Calculations on rhombohedral Cs3Rb3BaI8 [R-3m] with r2SCAN+rVV10 yield a V_zz(Cs) of -2.80 ×10²¹ V/m², a quadrupole asymmetry parameter for cesium of 0.29, an abs(C_Q) for Cs of 0.232 MHz, a highest-frequency Cs NQR line of 0.049 MHz, a V_zz(Rb) of 0.83 ×10²¹ V/m² and a quadrupole asymmetry parameter for rubidium of 0.48. Calculations on monoclinic Y6PtGe2Se3 [C2/m] with r2SCAN+rVV10 yield a 4d orbital population per Y atom (occupied states) of 2.0, a DOS-weighted average of E − E_F over occupied Y 4d states of -2.93 eV, a 5d orbital population per Pt atom (occupied states) of 9.0, a DOS-weighted average of E − E_F over occupied Pt 5d states of -3.60 eV, a 4s orbital population per Ge atom (occupied states) of 1.4 and a DOS-weighted average of E − E_F over occupied Ge 4s states of -8.16 eV.